{"compound": "orthorhombic HfTa2N", "space_group": "Cmc21", "method": "OFR2", "DOS within ~0.2 eV of E_F [states/eV per atom]": 0.564}
{"compound": "cubic La2AgPb", "space_group": "Fm-3m", "method": "r2SCAN+rVV10", "DOS within ~0.2 eV of E_F [states/eV per atom]": 1.037, "Fermi velocity averaged over the Fermi surface [10⁵ m/s]": 2.268}
{"compound": "PtVMoS6", "space_group": "Cm", "system": "at 2 GPa", "method": "DFT (LDA)", "DOS within ~0.2 eV of E_F [states/eV per atom]": 0.334}
{"compound": "trigonal Ag8Pd", "space_group": "P-3m1", "method": "LAK", "DOS within ~0.2 eV of E_F [states/eV per atom]": 0.274}
{"compound": "rhombohedral Mg2RhCuO6", "space_group": "R3", "system": "under uniaxial strain of +3% in the [11-20] direction, other dimensions fixed", "method": "DFT-PBEsol", "remark": "doubtful: the average over energy may be far from the value at the Fermi level itself, and can even change the other way", "DOS within ~0.2 eV of E_F [states/eV per atom]": 0.689}
{"compound": "rock salt americium phosphide", "method": "DFT (r2SCAN)", "DOS within ~0.2 eV of E_F [states/eV per atom]": 1.431, "Fermi velocity averaged over the Fermi surface [10⁵ m/s]": 2.119, "spin polarisation near the Fermi level [%]": 99.27, "maximum local spin moment [μ_B]": 5.951}
{"compound": "rhombohedral Pt2NiAl4", "space_group": "R-3m", "method": "WC", "DOS within ~0.2 eV of E_F [states/eV per atom]": 0.407}
{"compound": "monoclinic PbSnZn2Te4", "space_group": "C2/m", "method": "DFT-PBEsol", "DOS within ~0.2 eV of E_F [states/eV per atom]": 0.284}
{"compound": "tetragonal Y2In2Ge2N", "space_group": "I4/mmm", "method": "DFT (LDA)", "DOS within ~0.2 eV of E_F [states/eV per atom]": 0.377}
{"compound": "tetragonal Ca2Ti2As2OCl2", "space_group": "I4/mmm", "method": "DFT-PBEsol", "DOS within ~0.2 eV of E_F [states/eV per atom]": 0.482, "maximum local spin moment [μ_B]": 0.000}
{"compound": "LaCuPb", "space_group": "P63mc", "system": "+0.75% biaxial strain in the (10-10) plane", "method": "r2SCAN+SOC", "DOS within ~0.2 eV of E_F [states/eV per atom]": 0.201}
{"compound": "LaEuTi2O6", "space_group": "P4/mmm", "method": "DFT-PBEsol", "remark": "doubtful", "DOS within ~0.2 eV of E_F [states/eV per atom]": 0.344, "spin polarisation near the Fermi level [%]": 24.85}
{"compound": "tetragonal FeRh2In3", "space_group": "P4/mmm", "method": "DFT (r2SCAN)", "remark": "not the ground state", "DOS within ~0.2 eV of E_F [states/eV per atom]": 0.489, "spin polarisation near the Fermi level [%]": -30.06, "Hill-averaged shear modulus G_H [GPa]": 42.34, "E_VRH [GPa]": 115.2, "elastic stiffness constant C11 [GPa]": 165.7, "elastic stiffness constant C12 [GPa]": 143.5}
{"compound": "CrCoPt2", "space_group": "P4/mmm", "method": "r2SCAN+SOC", "remark": "doubtful: the cells may be in different spin or electronic states, so their differences needn't come from the stated change", "DOS within ~0.2 eV of E_F [states/eV per atom]": 0.887, "maximum local spin moment [μ_B]": 2.821, "maximum absolute m_orb over all atomic sites [μ_B]": 0.075}
{"compound": "cubic TaMoNiAl", "space_group": "F-43m", "system": "under uniaxial strain of +1.5% in the [001] direction", "method": "hybrid DFT (HSE06)", "DOS within ~0.2 eV of E_F [states/eV per atom]": 0.058}
{"compound": "cubic Cu3Ga", "space_group": "Fm-3m", "method": "DFT (LDA)", "DOS within ~0.2 eV of E_F [states/eV per atom]": 0.254, "Fermi velocity averaged over the Fermi surface [10⁵ m/s]": 12.15}
{"compound": "HfTi2CrC4", "space_group": "C2/m", "method": "r2SCAN+rVV10", "DOS within ~0.2 eV of E_F [states/eV per atom]": 0.279, "spin polarisation near the Fermi level [%]": 53.29, "maximum local spin moment [μ_B]": 1.979}
{"compound": "tetragonal Ti5WCo4", "space_group": "P4/mmm", "system": "under 10 GPa", "method": "DFT (r2SCAN)", "DOS within ~0.2 eV of E_F [states/eV per atom]": 0.942}
{"compound": "orthorhombic Nb6Cr2Sn", "space_group": "Imm2", "system": "+1.5% biaxial strain parallel to (001)", "method": "DFT-PBEsol", "DOS within ~0.2 eV of E_F [states/eV per atom]": 1.046, "E_strain [meV atom⁻¹]": 5.625, "average in-plane stress (σ_xx + σ_yy)/2 (tensile > 0) [GPa]": 3.847}
{"compound": "monoclinic HfSnS3Se", "space_group": "Cm", "system": "under uniaxial strain of -1.6% in the [010] direction", "method": "r2SCAN+D3(BJ)", "DOS within ~0.2 eV of E_F [states/eV per atom]": 0.064, "E_strain [meV atom⁻¹]": 2.590, "applied uniaxial stress (σ > 0 for tension) [GPa]": -2.033}
{"compound": "Fe5Co2Pd", "space_group": "I-4m2", "system": "+0.5% biaxial strain in the (001) plane", "method": "DFT (r2SCAN)", "DOS within ~0.2 eV of E_F [states/eV per atom]": 0.692, "spin polarisation near the Fermi level [%]": -65.07, "maximum local spin moment [μ_B]": 2.932}
{"compound": "tetragonal CoPd2Zn", "space_group": "P4mm", "system": "+0.75% biaxial strain parallel to (001)", "method": "DFT (LDA)", "DOS within ~0.2 eV of E_F [states/eV per atom]": 0.854, "Fermi velocity averaged over the Fermi surface [10⁵ m/s]": 2.934, "spin polarisation near the Fermi level [%]": -57.73, "maximum local spin moment [μ_B]": 1.500, "MAE (positive for easy axis) [meV atom⁻¹]": 0.101, "MCA energy density (+ easy axis, − easy plane) [MJ/m³]": 1.265}
{"compound": "Y4PdGa3", "space_group": "Imm2", "method": "hybrid DFT (HSE06)", "DOS within ~0.2 eV of E_F [states/eV per atom]": 0.498}
{"compound": "trigonal Cs2NaVI6", "space_group": "P-3m1", "method": "DFT (r2SCAN)", "remark": "doubtful: the run may have ended in a false, metastable or unconverged electronic or spin state", "DOS within ~0.2 eV of E_F [states/eV per atom]": 0.545, "spin polarisation near the Fermi level [%]": 99.96}
{"compound": "cubic MgPtNiIn", "space_group": "F-43m", "system": "under 8 GPa", "method": "WC+SOC", "DOS within ~0.2 eV of E_F [states/eV per atom]": 0.486, "Fermi velocity averaged over the Fermi surface [10⁵ m/s]": 6.763}
{"compound": "Hg2MgSSe2", "space_group": "P-3m1", "system": "on the lattice of Cd2MgSSe2", "method": "DFT (r2SCAN)", "DOS within ~0.2 eV of E_F [states/eV per atom]": 0.339}
{"compound": "tetragonal Ti4CoCu", "space_group": "P4/mmm", "method": "AM05", "DOS within ~0.2 eV of E_F [states/eV per atom]": 0.683, "spin polarisation near the Fermi level [%]": -0.65, "maximum local spin moment [μ_B]": 0.185}
{"compound": "orthorhombic La4AsPTe2", "space_group": "Pmm2", "system": "(001) biaxial strain, ε_∥ = -3%, ε_⊥ = 0", "method": "DFT (r2SCAN)", "DOS within ~0.2 eV of E_F [states/eV per atom]": 0.322, "E_strain [meV atom⁻¹]": 28.66, "average in-plane stress (σ_xx + σ_yy)/2 (tensile > 0) [GPa]": -5.233}
{"compound": "cubic manganese aluminum", "space_group": "Pm-3m", "system": "under uniaxial strain of +0.75% in the [111] direction", "method": "PBEsol+SOC", "DOS within ~0.2 eV of E_F [states/eV per atom]": 1.054, "maximum local spin moment [μ_B]": 1.852, "maximum absolute m_orb over all atomic sites [μ_B]": 0.039, "measured": "unstrained MnAl (τ, P4/mmm): ordered moment 1.94 μB (for Mn)"}
{"compound": "monoclinic Y3ScGeBiTe2", "space_group": "Pm", "method": "hybrid DFT (HSE06)", "DOS within ~0.2 eV of E_F [states/eV per atom]": 0.272}
{"compound": "trigonal Co2Pt7", "space_group": "P-31m", "system": "in the Rh2Pt7 lattice", "method": "MS-PBEl", "DOS within ~0.2 eV of E_F [states/eV per atom]": 0.810, "spin polarisation near the Fermi level [%]": -3.82, "maximum local spin moment [μ_B]": 2.217}
{"compound": "trigonal Ir7RhNi2", "space_group": "P3m1", "method": "optB88-vdW", "DOS within ~0.2 eV of E_F [states/eV per atom]": 1.386}